Calculations on Sc2Rh4GeSi (Amm2) with r2SCAN meta-GGA yield an average interband ε₂ between 800 and 2500 nm of 23. With r2SCAN meta-GGA, we obtain for AsC2SZr4 (P-6m2) a CIELAB lightness of 69, a color coordinate a* of 7, a CIELAB b* of -2 and a chroma in the CIE L*a*b* colour space of 8. With r2SCAN meta-GGA, we obtain for FeY5 (C2/m) a worst-axis ρ_0λ of 58.0 ×10⁻¹⁶ Ω m². Calculations on Ca4Mg3 (R-3) with r2SCAN meta-GGA yield a bare intraband plasma frequency ħω_p of 3.64 eV, an energy of the lowest-lying plasmon of 9.48 eV, a Q_LSP (−ε′/ε″) at 633 nm of 1.5, an opaque-surface solar absorptance α_sol of 26 %, a visible transmittance T_vis at a film thickness of 10 nm of 52 % and a hyperbolic bandwidth of 0.00 eV.